DFT results

Compound & Symmetry & System & Method & Remark & Isotropic hyperfine coupling constant of ¹⁷⁷Hf [MHz] & ¹⁷⁷Hf anisotropic hyperfine parameter b (A∥ = a + 2b) [MHz] \\
\hline
HfO2 & Pca21 & Si on Hf's site, charge +1, spin 1/2, about C1 symmetry, nucleus: Hf with 7 O at 2.04 to 2.32 Å, 3.54 Å from the atom with the most spin & DFT-HSE06 & the electron may be partly the host's own; the isotropic part lacks core polarization & -5.17 & 0.15 \\